Simulation summary

beta-trilithium tantalate, +1% uniaxial strain along [001] | DFT-PBEsol | energy relative to the unstrained cell: 0.379 meV/atom | uniaxial stress, positive in tension: 1.536 GPa
rhombohedral Mg$_{2}$Cu$_{3}$SbO$_{6}$ (space group #167), -2.4% biaxial strain in the (10-10) plane | MACE-MPA-0+D3(BJ) (machine-learned potential) | energy relative to the unstrained cell: 12.84 meV/atom | mean in-plane stress, positive in tension: -7.359 GPa
Na3TeF (space group Pm-3m), +0.5% biaxial strain in the (001) plane | DFT (LDA) | energy relative to the unstrained cell: 0.247 meV/atom | mean in-plane stress, positive in tension: 0.413 GPa
tetragonal FePt$_{2}$Ni (space group #123), -0.5% uniaxial strain along [100] | MACE-MPA-0 (machine-learned potential) | energy relative to the unstrained cell: 0.189 meV/atom | uniaxial stress, positive in tension: -0.895 GPa
Sn2Ge2Si3 (space group R3m), +1.6% biaxial strain in the (0001) plane | DFT (r2SCAN) | energy relative to the unstrained cell: 5.921 meV/atom | mean in-plane stress, positive in tension: 2.413 GPa
monoclinic Sc$_{2}$PdSi$_{2}$ (space group #12), +2.4% uniaxial strain along [001] | hybrid DFT (HSE06) | energy relative to the unstrained cell: 5.123 meV/atom | uniaxial stress, positive in tension: 3.944 GPa
beta-quartz silicon(IV) oxide, +2.4% uniaxial strain along [0001], other dimensions held | non-SCC DFTB (tight binding) | energy relative to the unstrained cell: 4.917 meV/atom | uniaxial stress, positive in tension: 4.996 GPa
RuIn3 (space group P42/mnm), +1.5% biaxial strain in the (110) plane | BLYP | energy relative to the unstrained cell: 4.329 meV/atom | mean in-plane stress, positive in tension: 1.797 GPa
ZrTi5S8 (space group Cmmm), +1.5% uniaxial strain along [001] | DFT-PBEsol (remark: doubtful) | energy relative to the unstrained cell: 1.442 meV/atom
monoclinic Sc$_{5}$SiSeS$_{3}$ (space group #8), -1.2% biaxial strain in the (010) plane | PET-OMat-S (machine-learned potential) | energy relative to the unstrained cell: 3.920 meV/atom | mean in-plane stress, positive in tension: -2.866 GPa
rhombohedral Pb$_{7}$S$_{3}$SeTe$_{3}$ (space group #160), -1.5% biaxial strain in the (10-10) plane | SevenNet-0 (machine-learned potential) | energy relative to the unstrained cell: 2.496 meV/atom | mean in-plane stress, positive in tension: -0.866 GPa
tetragonal La$_{2}$Pt$_{3}$ZnSn$_{4}$ (space group #115), +1.5% biaxial strain in the (001) plane | DFT-PBEsol (remark: doubtful) | energy relative to the unstrained cell: 2.983 meV/atom